DFT results

At the HSE06 (partly with r²SCAN force constants) + T-matrix and Boltzmann transport level, a gold substitutional (Au_Si) in Si (elemental silicon) (defect charge -1, concentration 1e20 cm⁻³, carrier-phonon scattering not included) (remark: the same calculation in r2SCAN missed its lab check on dopants that give free carriers; rough, as its electronic state depends on the k-points; the force constants are rough) shows a lattice thermal conductivity κ_L at room temperature for a boundary mean free path of 20 nm of 11.9 W m-1 K-1, a lattice thermal conductivity κ_L at room temperature for a boundary mean free path of 100 nm of 20.0 W m-1 K-1 and a lattice thermal conductivity κ_L at room temperature for a boundary mean free path of 1000 nm of 26.0 W m-1 K-1.

According to PBEsol on HSE06 geometries, hafnium-site iron (Fe_Hf) in monoclinic hafnium dioxide (charge +2, spin 3, about C1 symmetry, nucleus: O with 1 Fe at 2.04 Å and 3 Hf at 2.11 to 2.22 Å, 2.04 Å from the atom with the most spin) (remark: a lower, rearranged state exists; not a gapped ground state in this method) has an a_iso(¹⁷O) of -10.9 MHz, an A_dip(¹⁷O) (A∥ = A_iso + 2A_dip) of -2.56 MHz, a ¹⁷O nuclear quadrupole coupling e²Qq/h of -1.69 MHz and a spin-up minus spin-down electron count in the atom's Voronoi cell of 0.134 electrons.

At the DFT (PBEsol) level, F (interstitial) at the CSL interface between MoSi2(110) (tetragonal) and TaN(0001) (WC prototype, Ta-terminated) (solute coverage 1 atom per 0.71 nm², 4:9 coincidence cell, 0.1° rotation, TaN strained 2.8% and 2.5%) (remark: not checked against measurements; an idealized interface, with no sites tried inside the TaN) shows an interstitial segregation energy from bulk MoSi2 at the lowest-energy segregation site (negative if exothermic) of -3.99 eV.

According to r2SCAN meta-GGA, Y2Al (space group Pnma) (r2SCAN structure, axes b < a < c) has a ρ₀λ product along a (constant mean free path approximation) of 23.2 ×10⁻¹⁶ Ω m², a ρ₀λ product along b (constant mean free path approximation) of 31.8 ×10⁻¹⁶ Ω m², a product of bulk resistivity and electron mean free path for current along c, with constant mean free path of 22.0 ×10⁻¹⁶ Ω m² and a ρλ product (constant mean free path, from the direction-averaged conductivity) of 25.0 ×10⁻¹⁶ Ω m².

At the r2SCAN meta-GGA level, an O vacancy near the interface of amorphous ZrO2 on amorphous Al2O3 (0.5 Å into the amorphous Al2O3 from interface 2, at a site bonded to 2 Al + 1 Zr, Fermi level at the VBM of amorphous ZrO2, against O2 molecules) (remark: one site in one model; not checked against measurements) shows a ΔE_f, charge state +1 of 3.34 eV and a ΔE_f, charge state 0 of 5.83 eV.

At the DD-r²SCAN level, a silver interstitial defect (Ag_i) in 4H-carborundum (net spin moment: 1 μB for charge +2, 0 μB for charge +1, metastable defect configuration for charge +1) (remark: such values missed their lab check) shows a lattice relaxation energy in charge state +2, starting from the relaxed structure of charge state +1 of 0.30 eV, a Huang-Rhys parameter for charge state +2, from the relaxed geometry of charge state +1 of 4.3, an energy of the effective phonon mode at charge +2, 1D configuration coordinate for the +2/+1 transition of 60 meV, a lattice relaxation energy in charge state +1, starting from the relaxed structure of charge state +2 of 0.32 eV, a Huang-Rhys parameter for charge state +1, from the relaxed geometry of charge state +2 of 4.4 and an energy of the effective phonon mode at charge +1, 1D configuration coordinate for the +2/+1 transition of 63 meV.

At the rev-vdW-DF2 level, a 3-atom Ru cluster on bare Ge(100), with buckled dimers (p(2×2)) (lowest form found, including any reaction with the surface) (remark: the same calculation in r2SCAN+rVV10 missed its lab check; may include a change of the surface itself; an atom lies within the surface; it reacts with the surface, and a lower structure may well be missing) shows an energy per atom above the bulk-metal reference of 0.48 eV and an E_bind per atom, free-atom reference (positive = stable) of 6.68 eV.

According to DFT (PBEsol), TiO2 in the rutile structure ((110) film at +3% biaxial strain, space group Ima2) (remark: not checked against measurements) has an E(strained) − E(stress-free) of 66.0 meV per formula unit and an average in-plane normal stress (positive in tension) of 10.1 GPa.

At the optB88-vdW//rev-vdW-DF2 level, *SiHBr2 → *SiBr2 + *H on C54-TiSi2(111) (Si-terminated) (remark: not checked against measurements) shows a ΔE_rxn (species adsorbed separately) of -0.07 eV.

At the dielectric-dependent range-separated hybrid r²SCAN level, a vacancy of Zr in free-standing monolayer 1T-ZrS2 (remark: such values missed their lab check) shows a transition level ε(2+/0) measured from the VBM of 0.79 eV, a transition level ε(2+/0) measured down from the CBM of 2.07 eV, a charge-state transition energy E(+2/0) on the absolute vacuum scale of -6.72 eV, a transition level ε(0/2-) measured from the VBM of 1.95 eV, a transition level ε(0/2-) measured down from the CBM of 0.91 eV and a charge-state transition energy E(0/-2) on the absolute vacuum scale of -5.56 eV.

At the TASK level, LaNi2Si (space group R-3m) (remark: not checked against measurements) shows a spin-summed Fermi surface area of 25.1 Å⁻², an average Fermi velocity of 6.40 ×10⁵ m/s and an electronic density of states at the Fermi energy, N(E_F) of 0.478 states/(eV atom).

According to transition-state theory on ωB97M(2)//PBE0-D3(BJ), the gas-phase reaction Al(NHtBu)3 → Al(NH2)(NHtBu)2 + Me2C=CH2 (remark: not checked against measurements) has a log10 of the high-pressure-limit rate constant in s⁻¹ at 200 °C of -17.5, a log10 of the high-pressure-limit rate constant in s⁻¹ at 300 °C of -12.0 and a log10 of the high-pressure-limit rate constant in s⁻¹ at 400 °C of -8.2.